Computed values

When neutral V_Hf in Hf2CSn in No. 166 (28-atom cell, from the pure elements) is calculated with hybrid DFT (HSE06) (remark: doubtful: it includes the strain energy of another functional's geometry), the formation energy is 3.22 eV. We ran DFT (r2SCAN) on neutral V_Hf (site 1 of 2) in Hf3GeO8 in No. 10 (24-atom cell, from the pure elements) and found that its formation energy is 17.44 eV. We ran SevenNet-0 (machine-learned potential) on neutral V_Br (5-fold site) in Rb2ZrBr6 in No. 87 (36-atom cell, from the pure elements) and found that its formation energy is 1.78 eV. When a neutral Sc vacancy (8-fold site) in MgSc4PtCu2 in R-3m (32-atom cell, from the pure elements) is calculated with DFT (r2SCAN), the formation energy is 1.70 eV. We ran PET-OMat-S (machine-learned potential) on neutral V_Fe (site 1 of 2) in Fe3RhSb8 in No. 10 (24-atom cell, from the pure elements) and found that its formation energy is 1.00 eV. We ran hybrid DFT (HSE06) on neutral Si_Pd (5-fold site) in Sr2Pd3AlSi4 in No. 115 (30-atom cell, from the pure elements) (remark: doubtful: it includes the strain energy of another functional's geometry) and found that its formation energy is 1.05 eV. We ran MS1 on neutral Si_Mn (14-fold site) in MnFeSi in No. 156 (36-atom cell, from the pure elements) (remark: not the ground state; doubtful: it includes the strain energy of another functional's geometry) and found that its formation energy is 0.30 eV. We ran MACE-MPA-0 (machine-learned potential) on neutral V_O (site 4 of 5) in Sc2AlNbO7 in No. 8 (33-atom cell, from the pure elements) and found that its formation energy is 6.13 eV. We ran DFT-PBEsol on neutral V_Ge (site 5 of 6) in Sn4Ge3 in No. 1 (28-atom cell, Ge-rich) and found that its formation energy is 1.06 eV. When neutral Hf_Zr (site 1 of 5) in HfZr12Zn3 in No. 123 (32-atom cell, from the pure elements) is calculated with DFT (r2SCAN), the formation energy is -0.02 eV. When neutral V_Co in WMoIr3Co3 in No. 187 (24-atom cell, from the pure elements) is calculated with hybrid DFT (HSE06) (remark: doubtful: it includes the strain energy of another functional's geometry), the formation energy is 1.61 eV. When neutral Sn_Se (site 1 of 8) in Sn2Pt3S2Se8 in No. 156 (45-atom cell, from the pure elements) is calculated with PET-OMAD-S (machine-learned potential) (remark: doubtful: it includes the strain energy of another functional's geometry), the formation energy is 0.88 eV.